Simulation summary

DFT (r2SCAN) predicts that LaSi3Ge2 (Imm2) has a mean bond length at the Si site for 3-fold coordination of 2.587 Å.